Computed values

| Crystal | Symmetry | System | Method | Result |
|---|---|---|---|---|
| ZrTiO4 | Pc | (010) surface, 5.0 Å film | WC | EA 4.35 eV |
| Cu$_3$TeS$_3$Cl | Cm, monoclinic | with +0.5% equibiaxial strain applied parallel to (11-20) | PBE | calculated maximum gap around the Fermi energy 0.688 eV; calculated energy of the lowest unoccupied state relative to the highest occupied state 0.688 eV |
| Cd2ZnS3 | C2 | (100) surface, 12.0 Å film | PBEsol | surface energy 0.46 J m⁻² |
| InS | P-6m2 | sheet, 4 layers | PBE+D4 | IP 5.87 eV |